First-principles data

PBEsol run on Co3Ni2Si10 [I4/mmm] finished: ΔHf = -0.57 eV per atom
SCAN run on La2Y4Sn3N2 [I-4m2] (remark: doubtful: it includes the strain energy of another functional's geometry) finished: ΔHf = -1.18 eV per atom
WC run on ordered Mo0.5W0.5Rh2 [P-1] (remark: doubtful: it includes the strain energy of another functional's geometry) finished: ΔHf = -0.26 eV per atom
mBEEF run on Zr2Ir2SiGe [Pmn21] finished: ΔHf = -1.08 eV per atom
PBEsol run on scandium(II) oxide (ScO) [R-3m] finished: ΔHf = -2.97 eV per atom
r2SCAN run on ordered Ge0.5Sn0.5O2 [P21/c] finished: ΔHf = -1.85 eV per atom
WC run on Pt2Ag3 [I4/mmm] (remark: doubtful: it includes the strain energy of another functional's geometry) finished: ΔHf = 0.04 eV per atom
PBEsol run on VSn2Se6 [P-31m], 2D slab, 1L (remark: doubtful: it includes the strain energy of another functional's geometry) finished: ΔHf = -0.38 eV per atom
r2SCAN run on Fr2VOF5 [I4mm] finished: ΔHf = -3.04 eV per atom
PET-MAD-S 1.6 (machine-learned potential) run on SnPb3 [I-42d] finished: ΔHf = 0.09 eV per atom
optPBE-vdW run on Ni4In6BiSb [Amm2] (remark: doubtful: it includes the strain energy of another functional's geometry) finished: ΔHf = -0.05 eV per atom
AM05 run on RhPtAg [P4/nmm] (remark: doubtful: it includes the strain energy of another functional's geometry) finished: ΔHf = 0.01 eV per atom
r2SCAN run on Sc3Sn2Si3 [P-62m] finished: ΔHf = -0.43 eV per atom
BEEF-vdW run on spinel Mg2VO4 (remark: doubtful: it includes the strain energy of another functional's geometry) finished: ΔHf = -2.63 eV per atom
r2SCAN run on HgZn2STeSe [Cm] (remark: doubtful: it includes the strain energy of another functional's geometry) finished: ΔHf = -0.54 eV per atom
PBEsol run on NbWMo3 [I4mm] finished: ΔHf = -0.06 eV per atom
optB88-vdW run on HfPt2Se3Te3 [Cm], 2D slab, 1L (remark: doubtful: it includes the strain energy of another functional's geometry) finished: ΔHf = -0.49 eV per atom
PBEsol+D3(BJ) run on tristrontium diarsenide (Sr3As2) [P-3m1] (remark: doubtful: it includes the strain energy of another functional's geometry) finished: ΔHf = -1.14 eV per atom; vs experiment: Sr3As2 (phase not stated): formation enthalpy -147.3 kcal/mol, or -1.278 eV/atom (298 K)
r2SCAN run on Nb3Ru4Ga [R-3m] finished: ΔHf = -0.40 eV per atom
PET-OMAD-S (machine-learned potential) run on LaRh6Sn4 [P-6m2] finished: ΔHf = -0.57 eV per atom
r2SCAN run on Sc3Mn2IrGe3 [Amm2] finished: ΔHf = -0.83 eV per atom
r2SCAN+SOC run on BaCu2Si [P63/mmc] finished: ΔHf = -0.30 eV per atom
PBEsol run on La4CoPd3Ge4N4 [I-42m] finished: ΔHf = -0.98 eV per atom
AM05 run on BaCa6 [R-3] finished: ΔHf = 0.02 eV per atom
LDA run on Hf3ZrS2Se6 [Pm], 2D slab, 1L (remark: doubtful: it includes the strain energy of another functional's geometry) finished: ΔHf = -1.36 eV per atom
LDA run on CaInO2Cl [C2/m] (remark: doubtful: it includes the strain energy of another functional's geometry) finished: ΔHf = -2.33 eV per atom
BEEF-vdW run on ordered WS1.5Te0.5 [P2/m] finished: ΔHf = -0.61 eV per atom
PBEsol run on FeNi5Ga2 [I4/mmm] finished: ΔHf = -0.22 eV per atom
PET-MAD-S 1.6 (machine-learned potential) run on Ca2AgCu2 [C2/c] finished: ΔHf = -0.16 eV per atom
MACE-MPA-0 (machine-learned potential) run on AuAl [P63/mcm] finished: ΔHf = -0.29 eV per atom; vs experiment: AuAl (β): formation enthalpy -77.4 kJ/mol
r2SCAN run on Rh4CoAl5 [P4/mmm] finished: ΔHf = -1.04 eV per atom
r2SCAN run on TaCoCuAl [F-43m] finished: ΔHf = -0.25 eV per atom